- ZnLiBO$_3$ (P$\bar{1}$), point defect $\mathrm{Ga_{B}}$ (site 2 of 2), on 1 of 8 sublattice sites: DFT-PBEsol (remark: doubtful: the cell isn't fully relaxed) ΔE$_{sub}$ 2.75 eV
- Zn$_3$Pt$_2$Sc (P6/mmm), point defect $\mathrm{Ti_{Sc}}$, on 1 of 6 sublattice sites: DFT-HSE06 (remark: doubtful: it includes the strain energy of another functional's geometry) ΔE$_{sub}$ 1.07 eV
- AlGaN$_2$ (R3m), point defect $\mathrm{S_{N}}$ (next to 1 Al and 3 Ga), on 1 of 16 sublattice sites: DFT (LDA) ΔE$_{sub}$ 3.19 eV
- Sn$_5$Ge$_5$Si$_2$ (P3m1), point defect $\mathrm{C_{Ge}}$ (site 1 of 5), on 1 of 15 sublattice sites: DFT-PBEsol ΔE$_{sub}$ 2.03 eV
- Bi$_2$S$_3$O$_{12}$ (C2/c), point defect $\mathrm{Se_{S}}$ (site 1 of 2), on 1 of 6 sublattice sites: SCAN+rVV10 (remark: doubtful: it includes the strain energy of another functional's geometry) ΔE$_{sub}$ 3.63 eV
- Y$_4$C$_5$ (Pbam), point defect $\mathrm{Si_{C}}$ (site 3 of 3), on 1 of 20 sublattice sites: r2SCAN+SOC (remark: doubtful: it includes the strain energy of another functional's geometry) ΔE$_{sub}$ 1.81 eV
- Sn$_4$NbTa (I4/mcm), point defect $\mathrm{Pb_{Sn}}$, on 1 of 16 sublattice sites: MACE-MPA-0 (machine-learned potential) ΔE$_{sub}$ 0.56 eV
- BiTe$_2$ (C2/m), point defect $\mathrm{P_{Te}}$ (site 3 of 4), on 1 of 24 sublattice sites: r2SCAN+D3(BJ)-ATM+SOC (remark: doubtful: it includes the strain energy of another functional's geometry) ΔE$_{sub}$ 0.94 eV
- B2 VRu (Pm-3m), In substituting for V, 1 in 16: DFT-r2SCAN ΔE$_{sub}$ 0.17 eV
- chalcopyrite GaAgSe$_2$, point defect $\mathrm{Cd_{Ag}}$, on 1 of 8 sublattice sites: PET-OMat-S (machine-learned potential) ΔE$_{sub}$ -0.26 eV
- hexagonal GaMn$_3$, point defect $\mathrm{Hf_{Mn}}$, on 1 of 18 sublattice sites: DFT-HSE06 (remark: not the ground state; doubtful) ΔE$_{sub}$ -0.36 eV
- Bi$_2$SrO$_4$ (R$\bar{3}$m), point defect $\mathrm{Pb_{Bi}}$, on 1 of 8 sublattice sites: r2SCAN+D3(BJ) ΔE$_{sub}$ 1.16 eV
- β-ZrBaF$_6$, point defect $\mathrm{Br_{F}}$ (3-fold site), on 1 of 24 sublattice sites: DFT-HSE06 ΔE$_{sub}$ 3.76 eV
- Al$_7$ZnBa$_2$ (P$\bar{4}$m2), point defect $\mathrm{Y_{Ba}}$, on 1 of 8 sublattice sites: DFT-PBEsol ΔE$_{sub}$ 0.06 eV
- Sn$_3$Si$_4$C$_3$ (P1), point defect $\mathrm{B_{C}}$ (site 3 of 3), on 1 of 9 sublattice sites: DFT-PBEsol ΔE$_{sub}$ -0.55 eV
- VBa$_2$O$_4$ (P2$_1$/c), point defect $\mathrm{P_{O}}$ (site 3 of 4), on 1 of 16 sublattice sites: DFT-r2SCAN ΔE$_{sub}$ 3.91 eV
- cubic perovskite BaNbO3 (Pm-3m), Zn substituting for Nb, 1 in 8: vdW-DF-cx (remark: doubtful: it includes the strain energy of another functional's geometry) ΔE$_{sub}$ 2.20 eV
- W$_2$P$_3$ (C2/m), point defect $\mathrm{Se_{P}}$ (site 1 of 3), on 1 of 18 sublattice sites: DFT-PBEsol ΔE$_{sub}$ 0.47 eV
- RuOsTiSi (F$\bar{4}$3m), point defect $\mathrm{Ga_{Si}}$, on 1 of 8 sublattice sites: PET-OMat-S (machine-learned potential) ΔE$_{sub}$ 0.61 eV
- Al$_4$InBAs$_6$ (P3m1), point defect $\mathrm{Sn_{In}}$, on 1 of 4 sublattice sites: TM (remark: doubtful: it includes the strain energy of another functional's geometry) ΔE$_{sub}$ 0.60 eV
- beta-Ge$_3$N$_4$ (P6$_3$/m), point defect $\mathrm{Mn_{Ge}}$, on 1 of 18 sublattice sites: DFT-r2SCAN ΔE$_{sub}$ 0.96 eV
- Hg$_2$PoTe (P4/mmm), point defect $\mathrm{Sn_{Po}}$, on 1 of 8 sublattice sites: PET-MAD-S 1.6 (machine-learned potential) ΔE$_{sub}$ 0.39 eV
- AlPtRh$_2$ (I$\bar{4}$m2), point defect $\mathrm{Ge_{Al}}$, on 1 of 8 sublattice sites: BEEF-vdW (remark: doubtful: it includes the strain energy of another functional's geometry) ΔE$_{sub}$ 1.31 eV
- PtN2 (Pa-3), Sb substituting for Pt, 1 in 16: PET-MAD-S 1.6 (machine-learned potential) ΔE$_{sub}$ 0.94 eV
- Nb$_3$Si$_2$ (P4/mbm), point defect $\mathrm{Au_{Si}}$, on 1 of 12 sublattice sites: DFT-HSE06 ΔE$_{sub}$ 1.42 eV
- Pt$_3$RhSc$_3$ (R$\bar{3}$), point defect $\mathrm{Pd_{Rh}}$ (14-fold site), on 1 of 4 sublattice sites: DFT-r2SCAN ΔE$_{sub}$ -0.30 eV
- Ga$_4$N$_2$AsSb (P$\bar{4}$m2), point defect $\mathrm{P_{Sb}}$, on 1 of 4 sublattice sites: mBEEF (remark: doubtful: it includes the strain energy of another functional's geometry) ΔE$_{sub}$ -1.16 eV
- Ga$_2$In$_2$P$_3$Sb (P3m1), point defect $\mathrm{Ge_{P}}$ (site 1 of 3), on 1 of 12 sublattice sites: DFT (LDA) (remark: doubtful: it includes the strain energy of another functional's geometry) ΔE$_{sub}$ 0.93 eV
- RbBrCl$_2$ (R$\bar{3}$m), point defect $\mathrm{Te_{Br}}$, on 1 of 12 sublattice sites: r2SCAN+rVV10 ΔE$_{sub}$ 1.05 eV
- InGaN2 (R3m), O substituting for N (next to 1 Ga and 3 In), 1 in 14: DFT-r2SCAN ΔE$_{sub}$ -2.11 eV
- PbAgNa$_2$Cl$_6$ (R3), point defect $\mathrm{S_{Cl}}$ (site 2 of 2), on 1 of 24 sublattice sites: r2SCAN+SOC (remark: doubtful: it includes the strain energy of another functional's geometry) ΔE$_{sub}$ 2.15 eV
- K2HgGeSe4 (I-42m), S substituting for Se, 1 in 16: DFT-r2SCAN ΔE$_{sub}$ -0.09 eV